## tetragonal Al2AsP (I-42d, tetragonal)
TASK results
calculated direct gap Eg,dir: 2.409 eV